Computed values

GAM gives Ag3 Na1 S1 Se3 Zr1 (space group R3m, no. 160) a mean electronic relative permittivity of 4.907 and a long-wavelength refractive index (mean over directions) of 2.215.

DFT-PBEsol gives ScAl2B3N6 (space group P31m) a mean electronic relative permittivity of 5.790, a long-wavelength refractive index (mean over directions) of 2.406 and a birefringence (extraordinary less ordinary index) of -0.065.

DFT-PBEsol predicts that vacancy-ordered double perovskite rubidium hexabromostannate(IV) (space group Fm-3m, no. 225) (remark: doubtful) has a mean electronic relative permittivity of 3.639 and a long-wavelength refractive index (mean over directions) of 1.908.

DFT-PBEsol gives SrGa2O4 (space group Fd-3m) a mean electronic relative permittivity of 4.169, a long-wavelength refractive index (mean over directions) of 2.042 and a birefringence (extraordinary less ordinary index) of 0.000.

PBEsol+D3(BJ) gives CaO3 (space group Aea2) a mean electronic relative permittivity of 3.208 and a long-wavelength refractive index (mean over directions) of 1.791.

DFT-PBEsol gives Be1 Se1 Te3 Zn3 (space group Cm, no. 8) (remark: doubtful) a mean electronic relative permittivity of 8.195 and a long-wavelength refractive index (mean over directions) of 2.863.

DFT-PBEsol gives BeCd2HgTe4 (space group I-42m) (remark: doubtful) a mean electronic relative permittivity of 10.15 and a long-wavelength refractive index (mean over directions) of 3.186.

EV93 gives ZrTeS4 (space group P2/m) (remark: doubtful) a mean electronic relative permittivity of 10.94 and a long-wavelength refractive index (mean over directions) of 3.308.

DFT-PBEsol gives Ni1 O6 Sr1 Te1 (space group P312, no. 149) (remark: doubtful) a mean electronic relative permittivity of 5.561 and a long-wavelength refractive index (mean over directions) of 2.358.

DFT (LDA) gives Ba1 K1 Sb1 (space group F-43m, no. 216) a mean electronic relative permittivity of 6.317, a long-wavelength refractive index (mean over directions) of 2.513 and a birefringence (extraordinary less ordinary index) of 0.000.

EV93 gives O6 S1 Se2 Yb6 (space group P-31m, no. 162) a mean electronic relative permittivity of 5.097, an onset of strong absorption (10 per μm) of 4.629 eV, a reflectance at 589 nm of 16.46 %, a refractive index at 589 nm of 2.366, an extinction coefficient at 589 nm of 0.000 and a refractive index at 193 nm of 3.112.

EV93 predicts that Ga5Al3Se7S (space group P3m1) (remark: doubtful) has a mean electronic relative permittivity of 6.359 and a long-wavelength refractive index (mean over directions) of 2.522.

DFT-PBEsol gives Na4Ag2ICl5 (space group C2/m) a mean electronic relative permittivity of 3.578 and a long-wavelength refractive index (mean over directions) of 1.892.

SOGGA gives Hg1 Mg2 Te5 Zn2 (space group Imm2, no. 44) (remark: doubtful) a mean electronic relative permittivity of 8.605 and a long-wavelength refractive index (mean over directions) of 2.933.

DFT-PBEsol gives SrV$_{2}$O$_{6}$ (strontium metavanadate) (space group C2/m, no. 12) a mean electronic relative permittivity of 5.180 and a long-wavelength refractive index (mean over directions) of 2.276.

DFT-PBEsol predicts that ordered NaBr$_{0.25}$Cl$_{0.75}$ (space group Pm-3m, no. 221) has a mean electronic relative permittivity of 2.656, a long-wavelength refractive index (mean over directions) of 1.630 and a birefringence (extraordinary less ordinary index) of 0.000.

DFT-PBEsol gives Cd1 Mg1 S2 Se4 Zn4 (space group P1, no. 1) a mean electronic relative permittivity of 6.569 and a long-wavelength refractive index (mean over directions) of 2.563.

DFT-PBEsol gives NaAlPb2O6 (space group R3) (remark: doubtful) a mean electronic relative permittivity of 6.291 and a long-wavelength refractive index (mean over directions) of 2.508.

DFT-PBEsol gives CsRbAg6Te4 (space group C2/m) a mean electronic relative permittivity of 5.869 and a long-wavelength refractive index (mean over directions) of 2.423.

DFT-PBEsol gives I4 In1 K2 Na1 (space group P2/m, no. 10) a mean electronic relative permittivity of 3.837 and a long-wavelength refractive index (mean over directions) of 1.959.

r2SCAN+D3(BJ) gives Ba2 O3 Sr1 (space group Immm, no. 71) a mean electronic relative permittivity of 3.803 and a long-wavelength refractive index (mean over directions) of 1.950.

DFT-PBEsol predicts that In1 N4 Sc2 Y1 (space group C2/m, no. 12) (remark: doubtful) has a mean electronic relative permittivity of 9.769 and a long-wavelength refractive index (mean over directions) of 3.126.

DFT (r2SCAN) predicts that H2 Li1 Na1 Se2 (space group Pnn2, no. 34) has a mean electronic relative permittivity of 2.903 and a long-wavelength refractive index (mean over directions) of 1.704.

DFT-PBEsol gives Ba1 Ge1 N4 Sn1 Sr1 (space group I-4, no. 82) a mean electronic relative permittivity of 6.494 and a long-wavelength refractive index (mean over directions) of 2.548.